Computed values

formula & symmetry & case & method & mean outward relaxation of the nearest neighbours around the defect [Å] & largest atomic shift in the host crystal [Å] \\
\hline
In3Ga4PAs6 & R3m, no. 160 & V_As× (site 6 of 6), supercell of 42 atoms & r2SCAN & -0.258 & 0.447 \\
Pt8PdCu2 & P-1 & neutral Cu vacancy, 33-atom cell & r2SCAN & -0.028 & 0.043 \\
MnFeSi2 & P4/mmm & neutral Si-on-Fe antisite, 32-atom cell & r2SCAN & 0.114 & 0.118 \\
CsSnFBr2 & P-1, no. 2 & V_Br× (site 1 of 2), supercell of 30 atoms & HSE06 & -0.354 & 0.775 \\